glassy InGaZnO4, Ga atom (with a share of the trapped electrons; neighbours O at 1.85, 1.90 and 1.95 Å; nearest metal In at 2.68 Å; 1.79 Å from the defect) at an O vacancy (charge 0; the missing O was bonded to 1 In, 1 Ga and 2 Zn; nearest metals Ga at 1.8 Å, In at 2.3 Å, Zn at 2.5 Å, Zn at 2.5 Å and Zn at 3.2 Å) by r2SCAN (remark: a learned potential made the glass) → additional s electron count in the atom's sphere compared with its defect-free value 0.13
Co_5 cluster supported on a WSe2 monolayer, lowest-energy flat-lying configuration by r2SCAN+rVV10 → d_min(Co-Co) in the cluster 2.31 Å, shortest distance to a surface Se atom 2.39 Å, net Bader charge of the cluster 0.61 e, Hirshfeld net spin population N↑ − N↓ of the cluster 10.8 μB, metal–support adhesion energy of the whole cluster, with the free cluster held in its adsorbed shape (positive if bound) 2.90 eV
amorphous Ta2O5, reaction Ta-O + H2O → Ta-OH + H-O of one molecule with one Ta-O bond, at one 2.06 Å bond picked for a low transition state, with the attacked Ta bonded to 5 O, and the leaving O to 2 Ta at an angle of 139° to the bond by PBE0-D3(BJ) on r2SCAN+rVV10 geometries (remark: barely checked against measurements; a learned potential made the glass; other bonds change too; probably about 0.2 eV too low, to judge by coupled cluster on molecules; the search is unsure in glasses with a metal; the attacked bond doesn't fully break) → barrier height ΔE‡ relative to the infinitely separated molecule and glass -0.23 eV
diamond cubic Si (Fd-3m), Sn on Si's site next to Zn on Si's site, charge -1, spin 1/2, about C3v symmetry, nucleus: Si with 4 Si at 2.35 to 2.36 Å, 3.91 Å from the atom with the most spin, mean of 3 alike by r2SCAN on HSE06 geometries (remark: the isotropic part lacks core polarization) → ²⁹Si isotropic hyperfine coupling constant -17.4 MHz, ²⁹Si dipolar hyperfine coupling T (A∥ = a_iso + 2T) -3.78 MHz
Pca2_1 Hf0.5Zr0.5O2:(Y,Ti) with 12.5% Y and 6.25% Ti on the cation sublattice and 3.12% charge-compensating V_O on the O sublattice, relaxed lattice parameters and positions (zero stress), one Hf13Zr13Y4Ti2O62 SQS, no configurational averaging by PBEsol (remark: not checked against measurements) → a 5.204 Å, unit-cell parameter b 5.081 Å, c-axis length 5.088 Å
amorphous Al2O3 with 7.2 OH/nm², reaction O-H* + MoO2Cl2 → O-MoO2Cl* + HCl at a full inhibitor layer of CF3COOH (bound by CF3COOH + OH* → C2O2F3* + H2O; 3.6 per nm²), cell footprint 1.11 nm², gas pressure set to 10 Pa by transition-state theory on HSE06-D3(BJ)//r2SCAN+rVV10 (remark: not checked against measurements; an unconfirmed saddle; one patch of a glass that a learned potential made; the slab has a lower form; with estimated vibrations) → Arrhenius activation energy at 400 °C, relative to the adsorbed state 1.53 eV, log10[k(400 °C)/s⁻¹] for the adsorbed precursor state reacting 1.7, log10 γ (γ = reaction probability per collision) at 400 °C -10.8
amorphous In-Zn oxide (In:Zn = 1:1), O atom (bonded to 2 In and 2 Zn at 1.93 to 2.27 Å), defect-free, quenched sample 4 by r2SCAN with semicore states (remark: such values missed their lab check; a learned potential made the glass) → electric quadrupole coupling constant C_Q of the O-17 nucleus -1.01 MHz
low quartz (SiO2), defect pair of Cu at an interstitial site and a B dopant on a Si site, charge +1, C1 symmetry, local vibrational mode: the highest of 3 by PBEsol at r2SCAN's lattice (remark: its lab check passed, but had no case like this; may lie within the host's longitudinal optical band) → harmonic frequency ω 1238 1/cm